Calculated properties

OFR2 run on tetragonal Al5Ni4Pt (space group P4/mmm, No. 123) finished: ΔH_f = -0.71 eV atom⁻¹
PBEsol run on PdAuAgSn (space group I-4m2) finished: ΔH_f = -0.23 eV atom⁻¹
PET-MAD-S 1.6 (machine-learned potential) run on cubic ZnCdRbCsF6 (space group F-43m, No. 216) finished: ΔH_f = -2.79 eV atom⁻¹
MACE-MPA-0 (machine-learned potential) run on trigonal Cu9Au2Ga (space group P-3m1, No. 164) finished: ΔH_f = -0.05 eV atom⁻¹
HSE06 run on trigonal Mg3Cd3S5Te (space group P3m1, No. 156) finished: ΔH_f = -1.08 eV atom⁻¹
AM05 run on tetragonal Zn4BaSi3 (space group P4/mmm, No. 123) (remark: doubtful: it includes the strain energy of another functional's geometry) finished: ΔH_f = -0.18 eV atom⁻¹
GAM run on cubic BiAgFr2Br6 (space group Fm-3m, No. 225) (remark: doubtful: it includes the strain energy of another functional's geometry) finished: ΔH_f = -1.20 eV atom⁻¹
rev-vdW-DF2 run on Sb4S3SeTe2 (space group R3m) (remark: doubtful: it includes the strain energy of another functional's geometry) finished: ΔH_f = -0.24 eV atom⁻¹
r²SCAN run on Ge6S2Te3Se (space group Cm) (remark: doubtful: it relaxed to a cell whose proportions differ from the given one's by over 8%) finished: ΔH_f = -0.09 eV atom⁻¹
SCAN run on monoclinic Ag4SiGeSe6 (space group Cm, No. 8) (remark: doubtful: it includes the strain energy of another functional's geometry) finished: ΔH_f = -0.21 eV atom⁻¹
r2SCAN+rVV10 run on monoclinic Cs2Ge2BrCl5 (space group Cm, No. 8) finished: ΔH_f = -1.51 eV atom⁻¹
mBEEF run on monoclinic SnAg5 (space group C2, No. 5) finished: ΔH_f = -0.03 eV atom⁻¹
LDA run on tetragonal AgMgSr4 (space group P4/mmm, No. 123) finished: ΔH_f = -0.12 eV atom⁻¹
r2SCAN+D3(BJ) run on RbBC (space group P63/mmc) finished: ΔH_f = 0.32 eV atom⁻¹
SCAN+rVV10 run on rhombohedral La2AsTe (space group R3m, No. 160) finished: ΔH_f = -1.77 eV atom⁻¹
LDA run on trigonal CaSr2Te3 (space group P-3m1, No. 164) (remark: doubtful: it includes the strain energy of another functional's geometry) finished: ΔH_f = -1.72 eV atom⁻¹
MACE-MPA-0 (machine-learned potential) run on orthorhombic Al6Cu2YLa (space group Amm2, No. 38) finished: ΔH_f = -0.47 eV atom⁻¹
PET-OMat-S (machine-learned potential) run on tetragonal ZnCu2Au (space group I-4m2, No. 119) finished: ΔH_f = -0.12 eV atom⁻¹
RPA@r2SCAN run on trigonal MgGeTeO6 (space group P312, No. 149) finished: ΔH_f = -1.86 eV atom⁻¹
MACE-MPA-0 (machine-learned potential) run on TaNbW6 (space group P4/mmm) finished: ΔH_f = -0.07 eV atom⁻¹
PBEsol run on rhombohedral AlSc3Mg2O8 (space group R-3m, No. 166) finished: ΔH_f = -3.27 eV atom⁻¹
r²SCAN run on tetragonal Al4AgTi5 (space group P4/mmm, No. 123) finished: ΔH_f = -0.36 eV atom⁻¹
r2SCAN+D3(BJ) run on tetragonal Ca5OSe4 (space group I-4m2, No. 119) finished: ΔH_f = -2.23 eV atom⁻¹
RPA@r2SCAN run on ZrAuAg (space group I4mm) finished: ΔH_f = -0.34 eV atom⁻¹
PBEsol run on cubic InZnLaSc (space group F-43m, No. 216) finished: ΔH_f = -0.36 eV atom⁻¹
LDA run on NaN3 (space group I4/mcm) (remark: doubtful: it includes the strain energy of another functional's geometry) finished: ΔH_f = -0.33 eV atom⁻¹ [measured: NaN3 (R-3m): formation enthalpy = 5.1 kcal/mol]
PET-MAD-S 1.6 (machine-learned potential) run on rhombohedral Al7PAs4Sb2 (space group R3m, No. 160) finished: ΔH_f = -0.49 eV atom⁻¹
PET-MAD-S 1.6 (machine-learned potential) run on orthorhombic CdBe2SSe2 (space group Cmc2_1, No. 36) finished: ΔH_f = -0.93 eV atom⁻¹
rVV10 run on NiRhAl2 (space group I-4m2) finished: ΔH_f = -0.67 eV atom⁻¹
HSE06 run on tetragonal AlPt2TiSr (space group I-4m2, No. 119) finished: ΔH_f = -0.93 eV atom⁻¹
HSE06 run on monoclinic AuCs4HCl2 (space group P2/m, No. 10) finished: ΔH_f = -1.13 eV atom⁻¹
SevenNet-l3i5 (machine-learned potential) run on orthorhombic Nb2TaHfC4 (space group Cmmm, No. 65) finished: ΔH_f = -0.70 eV atom⁻¹